Computed values

At the LDA level, ordered TaW0.5Mo0.5Se4 [#25] shows a formation energy per atom of -0.72 eV/atom.
According to vdW-DF-cx, GaInNSb [#8] has a formation energy per atom of -0.06 eV/atom.
According to PBEsol, InAl3O6 [Cm] has a formation energy per atom of -2.63 eV/atom.
At the WC level, Sr2ZrTiO6 [P4/mmm] (remark: doubtful: it includes the strain energy of another functional's geometry) shows a formation energy per atom of -3.27 eV/atom.
According to LDA, MoO6V3 [#146] (remark: doubtful: it includes the strain energy of another functional's geometry) has a formation energy per atom of -2.57 eV/atom.
According to PET-OMat-S (machine-learned potential), ClMg2P [#115] has a formation energy per atom of -0.69 eV/atom.
According to PBE, CGe3 [#12] (remark: doubtful: it includes the strain energy of another functional's geometry) has a formation energy per atom of 0.51 eV/atom.
According to SCAN, AlAs3B2 [#156] (remark: doubtful: it includes the strain energy of another functional's geometry) has a formation energy per atom of -0.05 eV/atom.
According to optB86b-vdW, pyrite-type PdS2 (remark: doubtful: it includes the strain energy of another functional's geometry) has a formation energy per atom of -0.37 eV/atom. In experiments on PdS2 (Pbca), the formation enthalpy is -81.2 kJ/mol (298 K).
According to PBEsol, BIn2N4Sc [#8] (remark: doubtful) has a formation energy per atom of -0.37 eV/atom.
According to MACE-MPA-0 (machine-learned potential), CuFe2Ge2Mn [#156] has a formation energy per atom of -0.04 eV/atom.
According to LDA, ordered WS1.5Se0.5 [#187] (P-6m2 ordered phase, 20% dissimilar pairs) (remark: doubtful: it includes the strain energy of another functional's geometry) has a formation energy per atom of -0.92 eV/atom.
According to SCAN, ordered Si0.5Ge0.125Sn0.375 [#8] (remark: doubtful: it includes the strain energy of another functional's geometry) has a formation energy per atom of 0.21 eV/atom.
According to LDA, O4SnZn3 [#156] (remark: doubtful: it includes the strain energy of another functional's geometry) has a formation energy per atom of -1.51 eV/atom.
According to PBEsol, MnP-type GePd [#62] has a formation energy per atom of -0.51 eV/atom.
According to PET-MAD-S 1.6 (machine-learned potential), S4SnSr2 [#40] has a formation energy per atom of -1.67 eV/atom.
At the PBE level, O6Si2Ti [#21] shows a formation energy per atom of -2.87 eV/atom.
According to PBE, CS2Ti2 [#139] (remark: doubtful: it includes the strain energy of another functional's geometry) has a formation energy per atom of -0.74 eV/atom.
According to SevenNet-l3i5 (machine-learned potential), Mo3RuNi2Si3 [P3m1] has a formation energy per atom of -0.14 eV/atom.
According to r²SCAN, Mo3N4Ti [#10] has a formation energy per atom of -0.85 eV/atom.
At the r²SCAN level, ordered CsSn0.5Si0.5O2 [#164] (remark: doubtful: it includes the strain energy of another functional's geometry) shows a formation energy per atom of -1.19 eV/atom.
According to PET-OMat-S (machine-learned potential), ordered PbS0.5Se0.5 [#123] has a formation energy per atom of -0.55 eV/atom.
According to PBEsol, AgC4Cs4Rh [#164] has a formation energy per atom of 0.23 eV/atom.
At the PBE+D3(BJ) level, ordered Cd0.5Hg0.5Se [#123] (input structure: Amm2 (No. 38)) (remark: doubtful: it includes the strain energy of another functional's geometry) shows a formation energy per atom of -0.29 eV/atom.
According to r²SCAN, Pb2ZrTiO6 [P4mm] (remark: doubtful: it includes the strain energy of another functional's geometry) has a formation energy per atom of -2.68 eV/atom.
According to PBEsol, MgCdHgSe3 [P3m1] has a formation energy per atom of -0.65 eV/atom.
At the PBEsol+D3(BJ) level, Mg2GeSiN4 [Pc] (remark: doubtful: it includes the strain energy of another functional's geometry) shows a formation energy per atom of -1.04 eV/atom.
According to PBE+U, Co3GdGe2 [#189] has a formation energy per atom of -0.41 eV/atom.
According to PET-OMAD-S (machine-learned potential), Al2AsB2N3 [#187] (remark: doubtful: it includes the strain energy of another functional's geometry) has a formation energy per atom of 1.31 eV/atom.
At the SevenNet-l3i5 (machine-learned potential) level, AgAu3S8 [#38] (remark: doubtful: it includes the strain energy of another functional's geometry) shows a formation energy per atom of 0.21 eV/atom.
According to PET-OMat-S (machine-learned potential), ordered Sn0.5Ge0.25Si0.25 [#160] has a formation energy per atom of 0.18 eV/atom.
At the PBE+D3(BJ) level, ReS8W3 [#187] shows a formation energy per atom of -0.82 eV/atom.